| Compound | Space group | Case | Theory | Remark | ¹⁷⁷Hf isotropic hyperfine parameter a_iso [MHz] | Axial part (A∥ − A_iso)/2 of the ¹⁷⁷Hf hyperfine tensor [MHz] |
|---|---|---|---|---|---|---|
| monoclinic hafnium dioxide | P21/c | arsenic substitutional on hafnium (AsHf), charge -2, spin 1/2, about C1 symmetry, nucleus: Hf with 7 O at 1.96 to 2.27 Å, 3.29 Å from the atom with the most spin | DD-PBE0 on HSE06 geometries | this charge is never the stable one; the isotropic part lacks core polarization | 5.41 | 0.90 |